First-principles data

W2MoCrN4 (P-6m2), (11-20) surface, 5.6 Å film / r²SCAN+rVV10 / surface energy 2.69 J/m2
intermetallic W2CoPt(100) surface (I4/mmm), slab thickness = 5.6 Å / HSE03+SOC (remark: doubtful: it includes the strain energy of another functional's geometry) / surface energy 3.48 J/m2